First-principles data

| Formula | Symmetry | System | measured | Method | Result |
|---|---|---|---|---|---|
| BiRhTe | P213 | - | - | r2SCAN meta-GGA | net magnetic moment 0.00 μB per atom |
| Mo5Si3C | P63/mcm | - | - | r2SCAN meta-GGA | formation energy -0.32 eV per atom |
| Ir3AlBi2(0001) surface | P-62m | - | - | r2SCAN meta-GGA | work function 4.06 eV |
| SiO2 | C2/m | temperature: 300 | SiO2 (amorphous, fused quartz glass): thermal conductivity = 1.4 W/(m K) | Boltzmann equation in r2SCAN | mean lattice thermal conductivity in r2SCAN at 300 K 5.28 W/(m K); lattice thermal conductivity in its worst direction at 300 K by the Boltzmann equation in r2SCAN 4.17 W/(m K); ratio of the best direction's lattice thermal conductivity to the worst's at 300 K by the Boltzmann equation in r2SCAN 1.63; mean width of the phonons, as a share of their frequency, in r2SCAN at 300 K 1.3 %; share of the lattice thermal conductivity that is tunnelling between modes at 300 K by the Boltzmann equation in r2SCAN 18.00 % |
| RaAu(110) surface | Pm-3m | - | - | r2SCAN meta-GGA | work function 2.28 eV |
| Bi2SnS4 | R-3m | - | - | r2SCAN meta-GGA | density 5.95 g/cm³; energy above competing phases 43 meV/atom; cohesive energy 3.19 eV/atom |
| LaRu2RhB2 | Cccm | - | - | Meep, on r2SCAN | wire-grid extinction ratio at 365 nm 37.2 dB; wire-grid transmittance at 365 nm 64 % |
| Y2ThRu6 | C2/c | - | - | DFT (PBEsol) | shear modulus 38 GPa; Young's modulus 107 GPa |
| Sc3Zr2N5 | R-3m | spin-orbit: if heavy | - | r2SCAN meta-GGA | resistivity at 300 K of a square wire 8 nm wide in r2SCAN, with any correction for spin-orbit coupling 27.4 μΩ cm |
| Ta6Te5 | Cmcm | - | - | rev-vdW-DF2 | formation energy -0.23 eV per atom |
| Li2TiSe3 | C2/m | - | - | G₀W₀@r2SCAN | electrons' onset of fast impact ionisation by G0W0 4.8 eV; holes' onset of fast impact ionisation by G0W0 2.9 eV; lifetime of electrons 15 eV above the conduction bottom by G0W0 0.49 fs; theoretical band gap by G0W0, as the ionisation rates use it 1.24 eV |
| LiZrSe2(10-13) surface | P-3m1 | - | - | r2SCAN meta-GGA | work function 3.35 eV |